{"compound": "gas-phase reaction C2H6 → C2H5 + H", "method": "a collision-limit estimate on ωB97M-V//PBE0-D3(BJ) with Lindemann falloff", "remark": "not checked against measurements", "common logarithm of an upper bound to k in s⁻¹ at 300 °C, N2 bath gas at 100 Pa": -20.9}
{"compound": "gas-phase reaction Ru2Cl4(CO)6 → Ru2Cl4(CO)5 + CO", "method": "a collision-limit estimate on CCSD(T)//PBE0-D3(BJ) with Lindemann falloff", "remark": "not checked against measurements", "common logarithm of an upper bound to k in s⁻¹ at 300 °C, N2 bath gas at 100 Pa": 6.8}
{"compound": "the gas-phase reaction MoOBr3 → MoBr3 + O", "method": "a collision-limit estimate on PBE0-D3(BJ) with Lindemann falloff", "remark": "not checked against measurements", "common logarithm of an upper bound to k in s⁻¹ at 300 °C, N2 bath gas at 100 Pa": -35.3}
{"compound": "gas-phase reaction CH3NH2 → CH3 + NH2", "method": "a collision-limit estimate on PBE0-D3(BJ) with Lindemann falloff", "remark": "not checked against measurements", "common logarithm of an upper bound to k in s⁻¹ at 300 °C, N2 bath gas at 100 Pa": -16.0}
{"compound": "gas-phase reaction TiI3 → TiI2 + I", "method": "a collision-limit estimate on ωB97M-V//PBE0-D3(BJ) with Lindemann falloff", "remark": "not checked against measurements; unsure, as CCSD(T) disagrees", "common logarithm of an upper bound to k in s⁻¹ at 300 °C, N2 bath gas at 100 Pa": -9.6}
{"compound": "gas-phase reaction HMe-amd → CH3NC(CH3)NH + CH3", "system": "HMe-amd: N,N'-dimethylacetamidine", "method": "a collision-limit estimate on CCSD(T)//PBE0-D3(BJ) with Lindemann falloff", "remark": "not checked against measurements", "common logarithm of an upper bound to k in s⁻¹ at 300 °C, N2 bath gas at 100 Pa": -11.1}
{"compound": "gas-phase reaction Co(CH2CHCH2)(CO)3 → Co(CO)3 + CH2CHCH2", "method": "a collision-limit estimate on CCSD(T)//PBE0-D3(BJ) with Lindemann falloff", "remark": "not checked against measurements; a large T1 diagnostic; the program warned about an electronic state", "common logarithm of an upper bound to k in s⁻¹ at 300 °C, N2 bath gas at 100 Pa": -5.4}
{"compound": "gas-phase reaction ZrCpCl3 → ZrCpCl2 + Cl", "method": "a collision-limit estimate on CCSD(T)//PBE0-D3(BJ) with Lindemann falloff", "remark": "not checked against measurements", "common logarithm of an upper bound to k in s⁻¹ at 300 °C, N2 bath gas at 100 Pa": -24.8}
{"compound": "gas-phase reaction CH3CH(CH3)CH2CH(CH3)CH3 → CH3CH(CH3)CH2CHCH3 + CH3", "method": "a collision-limit estimate on ωB97M(2)//PBE0-D3(BJ) with Lindemann falloff", "remark": "not checked against measurements", "common logarithm of an upper bound to k in s⁻¹ at 300 °C, N2 bath gas at 100 Pa": -13.8}
{"compound": "the gas-phase reaction Al(iPr-amd)Cl2 → Al(CH3)Cl2 + CH3CH(CH3)NC(CH3)NCHCH3", "system": "iPr-amd: N,N'-diisopropylacetamidinate", "method": "transition-state theory on ωB97M(2)//PBE0-D3(BJ) with Lindemann falloff", "remark": "the same calculation in ωB97M-V missed its lab check on main-group rates; the saddle lies below the separated products; a bond opens before this saddle, over an unknown barrier", "common logarithm of an upper bound to k in s⁻¹ at 300 °C, N2 bath gas at 100 Pa": -11.3}
{"compound": "gas-phase reaction SiCl3OCH3 → SiCl3O + CH3", "method": "a collision-limit estimate on ωB97M(2)//PBE0-D3(BJ) with Lindemann falloff", "remark": "not checked against measurements", "common logarithm of an upper bound to k in s⁻¹ at 300 °C, N2 bath gas at 100 Pa": -19.4}
{"compound": "the gas-phase reaction WO2Br2 → WO2Br + Br", "method": "a collision-limit estimate on r2SCAN-D4//PBE0-D3(BJ) with Lindemann falloff", "remark": "not checked against measurements", "common logarithm of an upper bound to k in s⁻¹ at 300 °C, N2 bath gas at 100 Pa": -19.6}